Formula	Symmetry	Case	Method	Result
HgIn15O24	P-1, no. 2	-	r²SCAN	calculated band gap 0.42 eV
SrNi2Al3	Cmcm	(110) surface, no spin	r²SCAN	work function 3.07 eV
La2IrO6	P21/c	neutral O vacancy	r²SCAN	change of the net moment by a vacancy 2.01 μB
Co2NiGe3	C2/m, no. 12	-	r²SCAN	formation energy -0.12 eV/atom